rhombohedral YV6Sn4 in R-3m, No. 166 | r2SCAN | first-neighbor distance r(V–V) 2.53 Å | minimum V–Sn interatomic distance 2.75 Å | minimum Y–Sn interatomic distance 2.91 Å
hexagonal LaPt3AuB in P6/mmm, No. 191 | r2SCAN | minimum Pt–B interatomic distance 2.20 Å | minimum Pt–Au interatomic distance 2.84 Å | minimum La–Pt interatomic distance 3.16 Å | minimum La–Au interatomic distance 3.21 Å
LiAc3Mn2O9 in P-3m1 | r²SCAN+U | minimum Mn–O interatomic distance 1.84 Å | minimum Li–O interatomic distance 2.06 Å | minimum Ac–O interatomic distance 2.74 Å
Ti11Co4Pd9 in Cmmm | r2SCAN | minimum Ti–Co interatomic distance 2.38 Å | minimum Ti–Pd interatomic distance 2.66 Å | minimum Co–Pd interatomic distance 2.70 Å
hexagonal Ti2IrPdAl2 in P-6m2, No. 187 | r2SCAN | minimum Ir–Al interatomic distance 2.55 Å | minimum Pd–Al interatomic distance 2.55 Å | first-neighbor distance r(Ti–Ti) 2.55 Å
Pt4Cu3Al2 in P-3m1 | r2SCAN | first-neighbor distance r(Cu–Cu) 2.49 Å | minimum Cu–Al interatomic distance 2.52 Å | minimum Pt–Al interatomic distance 2.57 Å | minimum Pt–Cu interatomic distance 2.58 Å
hexagonal Y6Ga2Al in P-62m, No. 189 | r2SCAN | minimum Y–Ga interatomic distance 3.00 Å | minimum Y–Al interatomic distance 3.04 Å
triclinic C30H28Co2N6O10 in P-1, No. 2 | r²SCAN+rVV10 | minimum H–O interatomic distance 0.98 Å | minimum N–H interatomic distance 1.02 Å | minimum H–C interatomic distance 1.08 Å | minimum C–O interatomic distance 1.26 Å | minimum N–C interatomic distance 1.33 Å | first-neighbor distance r(C–C) 1.37 Å
tetragonal CsTbSe4 in P4/nbm, No. 125 | r²SCAN+rVV10 | first-neighbor distance r(Se–Se) 2.40 Å | minimum Tb–Se interatomic distance 2.98 Å | minimum Cs–Se interatomic distance 3.68 Å
monoclinic BaZn3Ge2 in C2/m, No. 12 | r2SCAN | minimum Zn–Ge interatomic distance 2.51 Å | minimum Ba–Ge interatomic distance 3.37 Å
monoclinic C4H7N3O in P2_1/c, No. 14 | r²SCAN+rVV10 | minimum H–O interatomic distance 1.00 Å | minimum C–H interatomic distance 1.08 Å | minimum C–N interatomic distance 1.31 Å
tetragonal La2Rh5Zn2Bi in P4/mbm, No. 127 | r2SCAN | minimum Rh–Zn interatomic distance 2.50 Å | minimum La–Zn interatomic distance 2.84 Å | minimum Rh–Bi interatomic distance 2.90 Å
monoclinic Na2Yb(CO3)2F in C2/c, No. 15 | r2SCAN | minimum C–O interatomic distance 1.26 Å | minimum Yb–O interatomic distance 2.21 Å | minimum Yb–F interatomic distance 2.22 Å | minimum Na–O interatomic distance 2.24 Å
triclinic In6IrSe2S in P1, No. 1 | r²SCAN+rVV10 | minimum In–S interatomic distance 2.53 Å | minimum In–Ir interatomic distance 2.58 Å | minimum In–Se interatomic distance 2.70 Å
monoclinic GeSi in P2_1, No. 4 | r2SCAN | first-neighbor distance r(Si–Si) 2.35 Å | minimum Ge–Si interatomic distance 2.39 Å
Eu3Ni4Ga4 in I-43m | r2SCAN | minimum Ni–Ga interatomic distance 2.35 Å | minimum Eu–Ga interatomic distance 3.05 Å
Cs2KTlCl4 in P2/m | r²SCAN+rVV10 | minimum K–Cl interatomic distance 3.16 Å | minimum Tl–Cl interatomic distance 3.21 Å | minimum Cs–Cl interatomic distance 3.40 Å
rhombohedral Mg2P2Se6 in R-3, No. 148 | r²SCAN+rVV10 | minimum P–Se interatomic distance 2.19 Å | minimum Mg–Se interatomic distance 2.74 Å
monoclinic Sr3RhBi3 in C2/m, No. 12 | r²SCAN+rVV10 | minimum Rh–Bi interatomic distance 2.68 Å | first-neighbor distance r(Bi–Bi) 3.04 Å | minimum Sr–Bi interatomic distance 3.31 Å
orthorhombic BaGeSi in Pmmm, No. 47 | r2SCAN | first-neighbor distance r(Si–Si) 2.35 Å | minimum Ge–Si interatomic distance 2.43 Å | minimum Ba–Si interatomic distance 3.40 Å | minimum Ba–Ge interatomic distance 3.53 Å
tetragonal Ag2AuGeSe4 in I-4, No. 82 | r²SCAN+rVV10 | minimum Ge–Se interatomic distance 2.39 Å | minimum Au–Se interatomic distance 2.56 Å | minimum Ag–Se interatomic distance 2.59 Å
tetragonal YIr2PdB in P4/mmm, No. 123 | r2SCAN | minimum Ir–B interatomic distance 2.09 Å | minimum Pd–B interatomic distance 2.15 Å | minimum Y–Pd interatomic distance 2.96 Å
hexagonal BaRh3Cu2 in P6/mmm, No. 191 | r2SCAN | minimum Rh–Cu interatomic distance 2.57 Å | minimum Ba–Cu interatomic distance 3.13 Å
RaPbF6 in R-3 | r2SCAN | minimum Pb–F interatomic distance 2.08 Å | minimum Ra–F interatomic distance 2.87 Å